Within r2SCAN+U, Sr2ZnFeO6 (Fm-3m) is found to have a real part of the dielectric function at 633 nm of -0.52 and an absorptive part ε2 of the complex permittivity for 633 nm light of 9.9.